At the PBEsol level, the band of the O-H stretch of weakly hydrogen-bonded OH bonded to Si (the higher in wavenumber of 2 such; one mode per cell) at the reacting site before the step O-Hf(C5H5)2Cl* + H2O → O-Hf(C5H5)2(OH)* + HCl (earlier: HfCp2Cl2 binds at O-H and loses Cl as HCl) on hydroxylated α-cristobalite SiO<sub>2</sub>(101) (single silanols, 4.9 OH/nm²) (slab model with a cell area of 1.6 nm²) shows a ⟨d⟩ of the stretching bonds of 0.978 Å.